Formula  Space group  Case  Method  Remark  Result
an adlayer of atomic H on Al-terminated γ-TiAl(110)  -  1.37 nm² cell  rev-vdW-DF2  not checked against measurements  average formation energy per adsorbate with respect to H2 gas, 13.1 adsorbates/nm² -0.33 eV; average formation energy per adsorbate with respect to H2 gas, 17.5 adsorbates/nm² -0.26 eV; average formation energy per adsorbate with respect to H2 gas, 21.9 adsorbates/nm² -0.21 eV; average formation energy per adsorbate with respect to H2 gas, 23.4 adsorbates/nm² -0.20 eV
Gd/Ta co-substituted Pca2₁ HfO2 (Gd on 6.25% of cation sites, Ta on 6.25% of cation sites)  -  relaxed lattice parameters and positions (zero stress), one Hf28Gd2Ta2O64 SQS, no configurational averaging  HSE06  -  one third of the trace of the static dielectric tensor at fixed strain 21.8; κ along the long axis a (static, fixed strain) 19.1; constant-strain static dielectric constant, b-axis component 23.9; static dielectric constant parallel to the polarization axis c at constant strain 22.4
monoclinic ZrO2  P21/c  C on O's site next to C on O's site, charge -2, on the O site with 4 Zr at 2.15 to 2.27 Å and the O site with 3 Zr at 2.05 to 2.16 Å, atom: Zr with 5 O at 2.04 to 2.51 Å and 2 C at 2.13 to 2.19 Å, 2.1 Å from the defect  r²SCAN ΔSCF  such values missed their lab check, which had only other elements  initial-state Zr 3d binding-energy shift with respect to the pristine crystal -1.65 eV
amorphous HfO2 on amorphous SiO2  -  O atom (bonded to 1 Si at 1.64 Å and 2 Hf at 2.15 to 2.28 Å; 2.3 Å from the defect's centre; 1.2 Å into the amorphous HfO2 from the interface) at an O vacancy (charge +1; spin moment 1 μB; 2.7 Å into the amorphous HfO2 from the interface) in a stack  HSE06  one small model of the interface; includes a wider rearrangement of the stack  O IAO charge (ground state) -0.87 e
H/Si(110) at a coverage of one H on every top-layer Si atom  -  etch step (*Si)(*SiH)2SiH + HF(g) + H2O(g) → (*SiH)2SiHF + *SiH + H2O(g) (HF breaking the Si-Si back bond, with H2O as the proton's relay), A_cell = 1.25 nm²  RPBE//r²SCAN+rVV10  not checked against measurements  ΔE_ads of the co-adsorbed reactant pair (negative if favorable) -0.27 eV; relative energy of the separated products (separated reactants = 0) -0.34 eV; net energy change from separated reactants to separated products at the best site located -0.41 eV; energy of reaction from infinitely separated reactants to surface-bound products prior to desorption -0.35 eV; energy required to desorb the volatile reaction product 0.01 eV
Zr-substituted perovskite CaTiO3 (4 Zr on Ti sites per 8 formula units)  -  one SQS realization, zero-stress geometry, s.g. P1, a ≤ b ≤ c in pseudocubic notation  PBEsol  not checked against measurements; includes local shifts around the defects  mean polar displacement Δ_Ti along a 0.068 Å; average polar displacement of Ti along b 0.049 Å; average Ti polar off-centering along c 0.065 Å
bare TiN(100)  -  N atom (bonded to 2 C, and to Ti of the surface) of intact adsorbed imidazole, coverage 0.86 per nm²  PBEsol ΔSCF on r²SCAN+rVV10 geometries  its lab check passed, but had no case like this; the hole is probably overscreened in this small cell  E_B(N 1s) (E_F = 0, calibrated to one experimental line) 399.99 eV; binding energy offset of the nitrogen 1s photoemission peak from the substrate's own peak 2.55 eV
gas-phase dissociative ionization e⁻ + Al(allyl)Me2 → AlMe2⁺ + allyl + 2 e⁻  -  -  r²SCAN-D4//ωB97X-D3(BJ)  not checked against measurements  reaction threshold energy from thermochemistry at 0 K 8.94 eV